reaction AlH(iPr-amd)* → AlH* + iPr-amd* on Al-terminated Ni2Al3(10-11), iPr-amd: N,N'-diisopropylacetamidinate; RPBE//rev-vdW-DF2 (remark: this method puts whole depositions too far uphill); reaction energy at infinite separation of the adsorbed species -0.63 eV